{"compound": "MoGe2", "space_group": "Pnma, orthorhombic", "method": "r2SCAN meta-GGA", "elastic constant (C11) [GPa]": 307, "elastic constant (C12) [GPa]": 97.9, "elastic constant (C13) [GPa]": 91.3, "elastic constant (C22) [GPa]": 305, "elastic constant (C23) [GPa]": 96.9, "elastic constant (C33) [GPa]": 373}